Cd2Mg2Se3Te (#8) / PET-OMAD-S (machine-learned potential) (remark: without LO-TO splitting) / highest phonon wavenumber at q = 0 (without LO–TO splitting) 246 cm^-1
Ga5InP5Sb (#156), biaxial ε∥ = +2.4%, (0001) plane / DFT-PBEsol (remark: without LO-TO splitting) / highest phonon wavenumber at q = 0 (without LO–TO splitting) 361 cm^-1